Relaxed structures from a DFT study of an O vacancy near the interface of Al2O3 on GaN(0001)

They can include metastable forms and reference structures, such as a clean host or a free molecule. Learned potentials proposed many of the starting structures, and made any amorphous part.

A reaction's end (Al52Ga75H6N75O78, charge +2), relaxed in HSE06:
286
Lattice="11.4785 0 0 -0.4415 11.47 0 -0.3313 -0.3754 23.6772" pbc="T T T"
N 2.536 3.998 0.039
N 0.799 10.091 0.044
N 8.757 2.467 0.133
N 7.88 5.506 0.064
N 6.549 0.176 0.241
N 0.344 1.69 0.201
N 10.966 4.787 0.175
N 4.758 6.276 0.198
N 6.97 8.563 0.161
N 3.915 9.37 0.205
N 1.696 7.063 0.26
N 10.054 7.84 0.294
N 9.166 10.903 0.274
Ga 5.17 1.482 0.676
Ga 2.166 2.199 0.697
Ga 7.37 3.746 0.695
Ga 4.314 4.471 0.747
Ga 2.551 10.631 0.75
Ga 10.49 3.004 0.801
Ga 1.254 5.24 0.806
Ga 9.587 6.019 0.831
Ga 6.568 6.76 0.789
Ga 3.488 7.579 0.837
Ga 0.353 8.357 0.838
Ga 5.679 9.834 0.84
Ga 10.974 11.339 0.805
Ga 8.309 0.734 0.858
Ga 8.695 9.097 0.885
N 5.196 1.439 2.664
N 2.124 2.198 2.67
N 10.514 2.966 2.742
N 7.406 3.727 2.685
N 4.316 4.484 2.709
N 1.246 5.255 2.746
N 6.543 6.783 2.744
N 2.551 10.617 2.713
N 10.966 11.368 2.747
N 8.299 0.688 2.783
N 9.624 6.014 2.771
N 3.447 7.557 2.769
N 0.366 8.322 2.772
N 8.735 9.088 2.809
N 5.66 9.849 2.772
Ga 3.443 0.931 3.336
Ga 5.648 3.211 3.33
Ga 6.518 0.179 3.365
Ga 0.368 1.69 3.361
Ga 8.736 2.479 3.374
Ga 2.563 3.968 3.361
Ga 10.958 4.746 3.387
Ga 7.851 5.496 3.369
Ga 4.774 6.265 3.359
Ga 1.685 7.035 3.397
Ga 10.072 7.802 3.394
Ga 6.968 8.563 3.407
Ga 3.882 9.349 3.373
Ga 0.806 10.102 3.402
Ga 9.19 10.879 3.396
N 6.527 0.162 5.316
N 3.437 0.919 5.3
N 0.36 1.678 5.325
N 8.748 2.457 5.331
N 5.652 3.212 5.295
N 2.554 3.966 5.321
N 10.956 4.735 5.34
N 7.861 5.503 5.321
N 4.771 6.272 5.318
N 1.677 7.019 5.348
N 10.078 7.792 5.347
N 3.882 9.332 5.326
N 9.196 10.865 5.346
N 6.978 8.57 5.352
N 0.796 10.083 5.352
Ga 8.296 0.664 5.943
Ga 5.202 1.432 5.931
Ga 7.414 3.726 5.944
Ga 4.324 4.485 5.925
Ga 2.564 10.606 5.95
Ga 2.121 2.186 5.961
Ga 10.517 2.953 5.965
Ga 1.236 5.237 5.981
Ga 9.625 6.006 5.96
Ga 6.541 6.778 5.95
Ga 3.443 7.543 5.952
Ga 0.361 8.293 5.988
Ga 8.756 9.072 5.959
Ga 5.647 9.849 5.954
Ga -0.518 11.367 5.975
N -0.065 -0.121 7.947
N 8.298 0.643 7.9
N 5.195 1.429 7.884
N 2.119 2.174 7.934
N 10.519 2.941 7.936
N 7.42 3.723 7.9
N 4.318 4.491 7.878
N 9.624 5.995 7.917
N 6.553 6.789 7.904
N 3.433 7.535 7.913
N 8.776 9.064 7.913
N 5.645 9.849 7.913
N 2.562 10.592 7.901
N 1.224 5.215 7.956
N 0.371 8.267 7.957
Ga 6.522 0.172 8.531
Ga 3.449 0.89 8.531
Ga 8.736 2.426 8.508
Ga 5.641 3.215 8.479
Ga 2.579 3.958 8.544
Ga 7.862 5.508 8.547
Ga 4.783 6.276 8.492
Ga 6.997 8.588 8.51
Ga 3.878 9.32 8.53
Ga 9.188 10.849 8.534
Ga 0.356 1.665 8.562
Ga 10.92 4.732 8.585
Ga 1.695 6.983 8.586
Ga 10.069 7.763 8.564
Ga 0.823 10.052 8.551
N 8.721 2.415 10.446
N 5.633 3.232 10.42
N 4.801 6.292 10.428
N 6.491 0.212 10.494
N 3.442 0.863 10.495
N 2.614 3.928 10.525
N 7.84 5.51 10.523
N 10.07 7.731 10.524
N 7.023 8.639 10.454
N 3.868 9.316 10.487
N 0.841 10.004 10.529
N 9.209 10.857 10.501
N 0.348 1.643 10.588
N 10.873 4.72 10.579
N 1.718 6.901 10.595
Ga 7.399 3.699 11.002
Ga 5.653 9.877 11.032
Ga -0.502 11.279 11.047
Ga 5.165 1.495 11.09
Ga 2.16 2.143 11.091
Ga 10.433 2.914 11.105
Ga 4.384 4.534 11.057
Ga 6.539 6.843 11.056
Ga 3.492 7.532 11.11
Ga 0.369 8.165 11.143
Ga 8.803 9.084 11.113
Ga 8.278 0.648 11.163
Ga 1.203 5.09 11.157
Ga 2.586 10.573 11.184
Ga 9.553 6.005 11.283
H 0.348 9.77 12.648
H 8.284 0.56 12.704
O 7.29 3.376 12.835
O 6.639 7.326 12.834
H 0.387 8.148 12.763
O 4.76 2.018 12.905
O 1.027 4.324 12.878
O 4.749 4.771 12.936
O 3.892 7.498 12.926
O 5.407 9.933 12.864
O 2.012 1.877 12.969
O 10.278 2.699 13.025
O 9.118 8.978 12.978
O -0.134 10.539 13.004
O 2.626 10.76 13.138
O 9.159 6.181 13.174
Al 0.477 2.474 13.674
Al 5.652 3.389 13.728
Al 8.174 7.647 13.688
Al 5.377 8.316 13.801
Al 8.655 2.916 13.889
Al 4.064 6.069 13.932
Al 4.248 10.726 13.94
Al 3.391 2.001 14.116
Al 10.374 9.29 14.336
Al 1.173 11.157 14.345
Al 1.198 4.816 14.5
O 0.192 0.902 14.607
O 8.511 1.368 14.789
O 6.996 8.609 14.832
O 2.55 5.856 14.877
O 5.314 0.582 14.958
O 4.135 3.39 15.006
Al 9.474 5.78 14.956
O 4.421 9.381 15.018
O 8.976 4.082 15.12
O 5.125 6.834 15.061
O 6.663 3.038 15.195
O 1.207 3.153 15.188
O -0.244 5.418 15.188
O 9.646 7.753 15.159
O 0.558 9.653 15.244
O 2.871 0.718 15.298
Al 10.053 0.672 15.319
O 9.337 10.413 15.294
Al 6.866 1.219 15.574
O 7.571 6.011 15.659
Al 7.852 9.703 15.944
Al 6.498 7.338 16.144
Al 7.473 4.293 16.25
Al 2.458 6.542 16.538
O 7.027 11.104 16.486
Al 4.339 0.869 16.584
O 10.44 1.728 16.665
Al 0.718 2.256 16.723
Al 4.285 3.917 16.731
O 2.636 8.268 16.659
Al 4.111 9.178 16.696
Al 0.899 8.883 16.897
Al -0.174 5.37 16.975
O 9.65 5.965 17.05
O 0.777 6.845 17.063
Al 9.508 7.73 17.117
O 7.877 8.37 17.11
O 6.041 1.485 17.186
O 5.888 4.525 17.33
O 3.726 2.39 17.423
O 5.314 8.026 17.372
O 3.169 5.206 17.451
O 10.663 9 17.468
O 3.967 10.764 17.475
O 0.34 3.798 17.556
O 8.517 3.88 17.736
Al 7.049 0.389 18.037
O 1.405 1.287 17.988
Al 9.491 2.468 17.957
O 1.521 9.768 18.44
O 8.515 1.135 18.584
Al 9.017 5.428 18.738
Al 1.523 -0.054 19.123
O 9.651 7.319 19.087
Al 5.072 7.684 19.099
Al 3.463 2.365 19.197
Al 5.908 4.668 19.161
Al 10.247 9.338 19.19
O 10.74 5.071 19.304
O 5.882 10.84 19.262
O -0.642 11.049 19.348
O 10.533 2.275 19.385
Al 0.323 3.536 19.412
Al 2.931 5.336 19.424
O 4.657 6.008 19.412
O 3.733 8.812 19.403
O 8.659 10.178 19.391
Al 4.072 10.645 19.385
O 2.187 3.642 19.494
O 1.674 6.642 19.526
O 3.365 0.586 19.562
Al 9.847 0.533 19.653
O 4.932 3.285 19.724
O 7.522 5.23 19.712
Al 1.937 8.451 19.685
Al -0.21 6.725 19.866
Al 7.091 9.74 19.895
O 6.492 8.143 19.952
O 0.118 8.523 20.117
O 1.59 -0.293 21.123
O 0.494 3.68 21.297
O 3.074 5.155 21.326
O 3.969 10.619 21.317
O 9.327 0.677 21.384
O 6.772 2.101 21.361
O 3.428 2.275 21.468
O 2.047 8.654 21.493
Al 5.306 2.973 21.621
O 8.974 3.889 21.59
O 5.823 4.801 21.591
O 10.742 6.304 21.559
Al 3.15 0.441 21.685
Al 7.602 5.154 21.704
O 8.007 6.939 21.737
O 4.83 7.654 21.743
O 10.014 9.279 21.731
O 7.228 9.795 21.658
Al 2.236 3.651 21.81
Al 0.485 9.608 21.782
Al 8.371 2.162 21.936
Al 6.63 8.096 21.906
Al 10.596 4.536 22.006
Al 4.493 5.912 22.026
Al 3.665 9.009 22.036
Al 8.767 10.511 22.13
Al 9.612 7.545 22.15
H 6.262 -0.236 22.9
H -0.02 1.293 22.86
H 1.376 6.719 22.919
N 3.1 0.518 23.646
N 5.272 2.868 23.656

A reaction's end (Al52Ga75H6N75O78, charge +2), relaxed in HSE06:
286
Lattice="11.4785 0 0 -0.4415 11.47 0 -0.3313 -0.3754 23.6772" pbc="T T T"
N 2.537 3.997 0.038
N 0.802 10.089 0.046
N 8.76 2.466 0.133
N 7.883 5.504 0.067
N 6.551 0.175 0.242
N 0.346 1.689 0.202
N 10.969 4.785 0.177
N 4.761 6.274 0.199
N 6.974 8.561 0.163
N 3.917 9.369 0.207
N 1.698 7.061 0.262
N 10.059 7.836 0.29
N 9.17 10.901 0.274
Ga 5.172 1.481 0.675
Ga 2.168 2.198 0.695
Ga 7.372 3.744 0.695
Ga 4.316 4.469 0.745
Ga 2.553 10.63 0.748
Ga 10.491 3.002 0.801
Ga 1.257 5.239 0.808
Ga 9.59 6.017 0.831
Ga 6.571 6.758 0.788
Ga 3.49 7.578 0.837
Ga 0.355 8.355 0.838
Ga 5.683 9.833 0.838
Ga 10.977 11.337 0.804
Ga 8.312 0.733 0.856
Ga 8.7 9.093 0.882
N 5.199 1.438 2.665
N 2.126 2.199 2.669
N 10.516 2.966 2.743
N 7.409 3.725 2.688
N 4.317 4.483 2.711
N 6.545 6.782 2.745
N 2.553 10.617 2.715
N 10.968 11.368 2.748
N 8.301 0.688 2.783
N 1.248 5.255 2.751
N 9.628 6.014 2.775
N 3.449 7.556 2.771
N 0.368 8.321 2.776
N 8.739 9.085 2.809
N 5.663 9.849 2.772
Ga 3.445 0.934 3.334
Ga 5.65 3.211 3.33
Ga 6.521 0.179 3.364
Ga 0.371 1.691 3.359
Ga 8.738 2.478 3.377
Ga 2.565 3.966 3.363
Ga 10.96 4.744 3.389
Ga 7.853 5.495 3.369
Ga 4.776 6.263 3.358
Ga 1.686 7.035 3.399
Ga 10.074 7.802 3.398
Ga 6.971 8.562 3.406
Ga 3.885 9.349 3.37
Ga 0.808 10.102 3.401
Ga 9.191 10.879 3.392
N 6.53 0.164 5.317
N 3.439 0.925 5.299
N 0.363 1.681 5.321
N 8.751 2.456 5.337
N 5.655 3.213 5.297
N 2.555 3.965 5.326
N 10.957 4.733 5.346
N 7.863 5.502 5.323
N 4.774 6.27 5.32
N 3.886 9.331 5.324
N 9.194 10.865 5.341
N 1.678 7.021 5.358
N 10.08 7.793 5.358
N 6.98 8.569 5.353
N 0.798 10.084 5.356
Ga 8.299 0.663 5.95
Ga 5.205 1.434 5.931
Ga 7.417 3.724 5.947
Ga 4.326 4.483 5.927
Ga 3.45 7.544 5.948
Ga 2.572 10.611 5.939
Ga 2.119 2.184 5.968
Ga 10.52 2.949 5.974
Ga 1.237 5.234 5.981
Ga 9.625 6.002 5.959
Ga 6.543 6.778 5.951
Ga 0.363 8.296 5.99
Ga 8.755 9.079 5.96
Ga 5.65 9.851 5.953
Ga -0.523 11.374 5.965
N -0.072 -0.111 7.926
N 8.305 0.64 7.908
N 5.201 1.431 7.884
N 2.111 2.172 7.945
N 10.525 2.936 7.947
N 7.422 3.723 7.904
N 4.318 4.49 7.883
N 9.624 5.99 7.921
N 6.555 6.788 7.906
N 3.441 7.537 7.914
N 8.771 9.071 7.918
N 5.646 9.852 7.911
N 2.574 10.6 7.888
N 1.226 5.215 7.964
N 0.372 8.275 7.988
Ga 6.527 0.174 8.535
Ga 3.455 0.897 8.532
Ga 8.739 2.424 8.515
Ga 5.644 3.215 8.484
Ga 4.789 6.272 8.497
Ga 10.044 7.761 8.537
Ga 6.991 8.589 8.511
Ga 3.881 9.327 8.528
Ga 0.826 10.102 8.513
Ga 0.35 1.649 8.6
Ga 2.58 3.952 8.551
Ga 10.921 4.725 8.594
Ga 7.859 5.505 8.552
Ga 1.714 6.975 8.56
Ga 9.201 10.856 8.561
N 5.633 3.234 10.424
N 4.796 6.291 10.434
N 6.495 0.214 10.498
N 3.445 0.87 10.49
N 8.723 2.415 10.452
N 2.605 3.936 10.531
N 7.844 5.513 10.528
N 10.068 7.735 10.536
N 7.013 8.633 10.453
N 3.87 9.319 10.48
N 0.86 10.046 10.485
N 9.227 10.854 10.518
N 0.34 1.6 10.618
N 10.875 4.713 10.585
N 1.704 6.928 10.637
Ga 0.374 8.258 10.815
Ga 7.4 3.697 11.008
Ga 5.652 9.882 11.039
Ga 5.165 1.497 11.097
Ga 2.146 2.136 11.087
Ga 10.443 2.892 11.114
Ga 4.381 4.531 11.068
Ga 6.539 6.84 11.07
Ga 3.507 7.544 11.12
Ga 8.778 9.096 11.117
Ga 8.287 0.643 11.168
Ga 1.195 5.09 11.177
Ga 2.593 10.578 11.185
Ga -0.499 11.213 11.248
Ga 9.558 5.989 11.294
H 8.283 0.559 12.709
O 7.286 3.376 12.838
O 6.644 7.317 12.846
O 4.749 2.019 12.907
O 1.032 4.348 12.894
O 4.75 4.773 12.941
O 3.884 7.498 12.935
O 5.4 9.931 12.866
O 2.001 1.877 12.959
O 10.282 2.702 13.034
O 9.091 8.959 12.956
O -0.175 10.475 13
O 2.638 10.746 13.1
O 9.19 6.176 13.174
H 0.14 7.364 13.31
H 0.753 7.789 13.416
Al 0.476 2.46 13.689
Al 5.646 3.382 13.736
Al 8.183 7.639 13.712
Al 5.379 8.321 13.809
Al 8.654 2.921 13.894
Al 4.068 6.068 13.944
Al 4.237 10.736 13.946
Al 3.37 2 14.116
Al 10.39 9.392 14.232
Al 1.129 11.089 14.237
Al 1.21 4.805 14.525
O 0.209 0.914 14.648
O 8.516 1.374 14.787
O 6.989 8.619 14.834
O 2.553 5.86 14.892
O 5.346 0.574 14.955
O 4.134 3.388 15.003
Al 9.489 5.782 14.97
O 4.409 9.382 15.017
O 8.976 4.088 15.121
O 5.127 6.841 15.066
O 9.643 7.767 15.129
O 6.666 3.042 15.198
O 1.238 3.142 15.186
O -0.235 5.401 15.213
O 0.566 9.641 15.238
O 2.898 0.675 15.251
Al 10.055 0.674 15.321
O 9.332 10.421 15.275
Al 6.878 1.221 15.581
O 7.57 6.02 15.647
Al 7.859 9.712 15.937
Al 6.502 7.348 16.146
Al 7.475 4.301 16.249
O 7.047 11.113 16.498
Al 4.342 0.857 16.562
Al 2.45 6.537 16.558
O 10.425 1.722 16.677
Al 0.713 2.223 16.704
Al 4.288 3.911 16.73
O 2.634 8.263 16.669
Al 4.107 9.176 16.695
Al 0.9 8.902 16.887
Al -0.179 5.358 17.013
O 9.646 5.982 17.035
O 0.773 6.837 17.08
Al 9.522 7.749 17.061
O 7.886 8.375 17.102
O 6.042 1.486 17.186
O 5.891 4.527 17.328
O 3.726 2.379 17.409
O 5.317 8.031 17.374
O 0.351 3.771 17.544
O 3.174 5.199 17.46
O 10.667 9.007 17.466
O 3.97 10.762 17.474
O 8.524 3.896 17.735
Al 7.05 0.396 18.044
O 1.408 1.276 17.985
Al 9.486 2.476 17.967
O 1.527 9.77 18.441
O 8.508 1.149 18.604
Al 9.017 5.46 18.731
Al 1.521 -0.059 19.124
O 9.654 7.322 19.094
Al 5.076 7.685 19.099
Al 3.467 2.36 19.18
Al 5.913 4.668 19.159
Al 10.241 9.328 19.187
O 10.765 5.084 19.25
O 5.882 10.843 19.265
O 10.535 2.278 19.391
Al 0.334 3.528 19.398
Al 2.94 5.333 19.427
O 4.664 6.009 19.416
O 3.737 8.813 19.408
O 8.658 10.181 19.394
Al 4.073 10.647 19.381
O -0.643 11.043 19.353
O 2.195 3.635 19.497
O 1.687 6.642 19.531
O 3.367 0.588 19.568
Al 9.849 0.533 19.655
O 4.932 3.285 19.717
O 7.526 5.234 19.711
Al 1.941 8.452 19.683
Al -0.199 6.727 19.855
Al 7.09 9.744 19.897
O 6.495 8.144 19.955
O 0.122 8.522 20.115
O 1.591 -0.292 21.126
O 0.496 3.684 21.288
O 3.079 5.152 21.327
O 3.973 10.619 21.319
O 9.331 0.675 21.388
O 6.773 2.101 21.365
O 3.436 2.275 21.479
O 10.74 6.292 21.545
O 2.049 8.654 21.494
Al 5.304 2.97 21.62
O 8.978 3.887 21.589
O 5.826 4.797 21.593
Al 3.154 0.442 21.682
Al 7.606 5.152 21.7
O 8.008 6.936 21.74
O 4.834 7.653 21.747
O 10.018 9.274 21.732
O 7.23 9.795 21.661
Al 2.239 3.649 21.804
Al 0.487 9.607 21.778
Al 8.373 2.159 21.934
Al 6.633 8.095 21.906
Al 10.6 4.53 22.009
Al 4.498 5.91 22.026
Al 3.667 9.009 22.035
Al 9.617 7.538 22.143
Al 8.771 10.508 22.128
H 6.264 -0.237 22.901
H -0.019 1.29 22.861
H 1.379 6.716 22.921
N 3.103 0.517 23.647
N 5.275 2.867 23.66
